Computed values

| Compound | Case | Functional | Remark | Isotropic component of the ¹⁷⁷Hf hyperfine tensor [MHz] | ¹⁷⁷Hf dipolar HFC A_dip (A∥ = A_iso + 2A_dip) [MHz] |
|---|---|---|---|---|---|
| monoclinic HfO2 | Pb_{Hf}, charge +1, spin 1/2, about C1 symmetry, nucleus: Hf with 7 O at 2.04 to 2.21 Å, 2.14 Å from the atom with the most spin | DD-PBE0 on HSE06 geometries | the isotropic part lacks core polarization | -18.1 | -0.72 |